Relaxed structures from a DFT study of Co on Al's site in YAl3N4 (Cm)

They can include metastable forms and reference structures, such as a clean host or a free molecule. Learned potentials proposed many of the starting structures, and made any amorphous part.

A periodic cell (Al26CoN36Y9, charge +1, net moment 5 μB), relaxed in HSE06 with forces of up to 0.11 eV/Å left:
72
Lattice="0 -9.8123 0 9.1326 0 5.0285 -8.6343 -4.9061 5.0669" pbc="T T T"
Y -0.004 -9.813 0.03
N 0.127 -4.909 1.33
N 0.148 -8.157 1.361
N 0.148 -1.659 1.358
Al 1.883 -8.162 2.064
Al 1.837 -4.906 2.081
Al 1.882 -1.651 2.063
Al -1.379 -8.082 2.387
Al -1.351 -4.908 2.448
Al -1.377 -1.733 2.386
N -1.121 -9.814 3.248
N 4.7 -8.167 3.418
N 4.714 -4.908 3.44
N 4.7 -1.648 3.418
N -1.235 -6.538 3.457
N -1.234 -3.277 3.456
N 1.284 -8.15 3.94
N 1.284 -1.659 3.939
N -4.515 -9.811 3.995
N -4.634 -6.53 3.971
N 1.271 -4.904 3.954
N -4.635 -3.279 3.971
Co 0.511 -9.81 4.439
Al 6.317 -8.171 4.438
Al 6.317 -1.64 4.438
Al -5.477 -11.431 4.48
Al -5.478 -8.192 4.48
Al 0.377 -6.518 4.49
Al -5.534 -4.905 4.476
Al 6.324 -4.906 4.465
Al 0.378 -3.292 4.489
Y -2.509 -9.813 5.009
Y 3.224 -8.173 5.049
Y 3.206 -4.907 5.029
Y 3.224 -1.64 5.049
Y -2.727 -13.081 5.072
Y -2.728 -6.545 5.073
N -2.566 -11.409 6.378
N 3.371 -9.813 6.386
N -2.567 -8.218 6.378
N 3.346 -6.536 6.377
N -2.563 -4.907 6.408
N 3.346 -3.278 6.377
N -5.82 -11.439 6.518
N -5.82 -8.186 6.518
N 6.016 -8.16 6.492
N 0.098 -6.545 6.517
N -5.828 -4.906 6.528
N 6.019 -4.906 6.508
N 0.098 -3.268 6.518
N 6.016 -1.651 6.492
N 0.097 -9.813 6.576
Al 5.071 -9.812 7.13
Al 5.044 -6.526 7.13
Al 5.044 -3.285 7.13
Al -0.86 -11.446 7.155
Al -0.861 -8.179 7.155
Al -0.856 -4.906 7.153
Al -4.045 -11.425 7.498
Al 1.883 -9.813 7.494
Al -4.046 -8.203 7.498
Al 1.883 -6.545 7.505
Al -4.045 -4.907 7.515
Al 1.883 -3.27 7.505
N 2.037 -11.439 8.487
N 2.037 -8.188 8.486
N 1.972 -4.908 8.501
N -1.414 -11.45 9.019
N -1.415 -8.172 9.02
N -1.421 -4.905 9.024
Y 0.53 -11.447 10.072
Y 0.53 -8.184 10.071

A periodic cell (Al26CoN36Y9, charge -3, net moment 3 μB), relaxed in HSE06 with forces of up to 0.22 eV/Å left:
72
Lattice="0 -9.8123 0 9.1326 0 5.0285 -8.6343 -4.9061 5.0669" pbc="T T T"
N 0.168 -8.165 1.146
N 0.16 -4.863 1.185
N 0.174 -1.679 1.199
Al 1.97 -4.935 1.829
Al 1.898 -8.148 1.91
Al 1.958 -1.612 1.884
Al -1.413 -8.192 2.201
Al -1.489 -4.919 2.16
Al -1.443 -1.598 2.216
N -1.362 -9.805 3.115
N -1.336 -6.525 3.091
N -1.331 -3.286 3.161
Al 0.454 -3.306 3.413
N 4.592 -8.174 3.467
N 4.569 -4.919 3.465
N 4.578 -1.64 3.48
N 1.322 -4.884 3.621
N 1.364 -7.927 3.697
N 1.359 -1.797 3.67
Co 0.701 -9.761 3.818
Al 0.339 -6.447 3.899
N -4.424 -6.534 4.033
N -4.407 -3.275 4.037
N -4.386 -9.819 4.069
N 6.959 -9.812 4.19
N 6.963 -6.545 4.171
N 6.934 -3.286 4.178
Al -5.301 -11.448 4.545
Al -5.29 -8.187 4.56
Al 6.142 -8.179 4.589
Al -5.318 -4.902 4.558
Al 6.127 -4.917 4.569
Al 6.135 -1.641 4.589
Y -2.374 -9.803 5.041
Y 3.016 -11.419 5.069
Y 3.039 -8.216 5.063
Y -2.444 -6.554 5.064
Y 3.018 -4.92 5.053
Y -2.457 -3.293 5.081
N -5.706 -11.453 6.447
N -2.508 -11.455 6.435
N 3.276 -6.546 6.406
N 3.273 -3.283 6.397
N 3.339 -9.825 6.456
N -5.7 -8.18 6.468
N -2.511 -8.177 6.451
N 5.879 -8.165 6.509
N -5.714 -4.892 6.479
N -2.535 -4.928 6.464
N 5.847 -4.905 6.499
N 5.882 -1.657 6.519
Al 5.061 -9.81 7.189
Al 5.003 -6.552 7.159
Al 4.991 -3.27 7.152
N 0.064 -13.098 7.375
N 0.075 -9.818 7.447
Al -4.039 -11.456 7.535
Al -0.948 -11.457 7.467
Al -0.956 -8.18 7.479
Al -0.952 -4.934 7.474
Al -4.036 -8.18 7.551
N 0.086 -6.56 7.613
Al -4.051 -4.909 7.563
Al 1.95 -13.09 7.704
Al 1.977 -9.82 7.707
Al 1.979 -6.549 7.735
N 2.26 -11.46 8.626
N 2.286 -8.194 8.634
N 2.257 -4.899 8.633
Y 0.468 -8.161 9.841
Y 0.476 -11.422 9.89
Y 0.474 -4.929 9.909

A periodic cell (Al26CoN36Y9, charge +2, net moment 4 μB), relaxed in DD-RSH-CAM with forces of up to 0.11 eV/Å left:
72
Lattice="0 -9.8123 0 9.1326 0 5.0285 -8.6343 -4.9061 5.0669" pbc="T T T"
Y -0.006 -9.789 0.017
N 0.146 -8.123 1.332
N 0.129 -4.885 1.287
N 0.146 -1.644 1.331
Al 1.85 -8.151 2.077
Al 1.814 -4.883 2.081
Al 1.85 -1.614 2.076
Al -1.365 -8.027 2.357
Al -1.34 -4.884 2.417
Al -1.364 -1.74 2.357
N -1.245 -9.79 3.194
N 4.682 -8.141 3.436
N -1.222 -6.5 3.434
N 4.695 -4.883 3.435
N -1.222 -3.267 3.433
N 4.683 -1.626 3.434
N 1.243 -11.432 3.949
N -4.705 -9.788 3.933
N 1.242 -8.143 3.948
N -4.602 -6.479 3.988
N 1.276 -4.88 3.953
N -4.601 -3.284 3.988
Co 0.425 -9.788 4.392
Al 6.306 -8.143 4.42
Al 6.304 -4.882 4.44
Al 6.306 -1.621 4.42
Al 0.376 -6.492 4.473
Al -5.529 -4.882 4.486
Al 0.376 -3.271 4.472
Al -5.468 -11.537 4.615
Al -5.468 -8.04 4.616
Y -2.672 -9.79 4.949
Y 3.193 -11.426 5.046
Y 3.191 -8.153 5.047
Y 3.209 -4.885 5.04
Y -2.692 -6.487 5.06
Y -2.691 -3.279 5.059
N -2.654 -11.387 6.325
N -0.315 -9.788 6.319
N 3.508 -9.791 6.338
N -2.654 -8.193 6.325
N 3.351 -6.525 6.382
N -2.572 -4.883 6.433
N 3.351 -3.244 6.381
N 0.076 -13.047 6.523
N 6.05 -8.111 6.473
N 0.076 -6.531 6.523
N -5.846 -4.882 6.538
N 6.015 -4.883 6.489
N 6.051 -1.655 6.473
N -5.831 -11.434 6.557
N -5.831 -8.143 6.558
Al 5.22 -9.789 7.004
Al -0.967 -11.474 7.119
Al -0.966 -8.103 7.119
Al 5.048 -6.5 7.126
Al 5.048 -3.266 7.126
Al -0.868 -4.882 7.168
Al -4.074 -11.411 7.517
Al -4.074 -8.169 7.517
Al 1.9 -6.524 7.513
Al -4.06 -4.883 7.527
Al 1.9 -3.244 7.512
Al 2.708 -9.79 7.939
N 2.116 -11.447 8.542
N 2.116 -8.134 8.542
N 1.983 -4.884 8.499
N -1.431 -14.694 9.031
N -1.439 -11.422 8.97
N -1.439 -8.152 8.971
Y 0.512 -11.42 10.026
Y 0.511 -8.162 10.027
